Computed values

## Sn2GeSiO8 (Cmmm, orthorhombic)
rigid-ion Morse (force field) results
VRH shear modulus G: 130.4 GPa
isotropic Young's modulus in the Voigt–Reuss–Hill (VRH) scheme: 333.9 GPa
Hill-averaged Poisson ratio: 0.281
longitudinal acoustic velocity (polycrystalline average): 8.284 km/s
polycrystalline transverse sound velocity: 4.575 km/s
elastic Debye temperature θD: 696.4 K